Calculated properties

rev-vdW-DF2 predicts that Ir(211) with adsorbed HF (remark: this method missed its lab check on binding energies) has a Gibbs free energy change on adsorption (harmonic) at 200 °C and 10 Pa of 0.67 eV, a Gibbs free energy change on adsorption (harmonic) at 300 °C and 10 Pa of 0.86 eV and a Gibbs free energy change on adsorption (harmonic) at 400 °C and 10 Pa of 1.04 eV.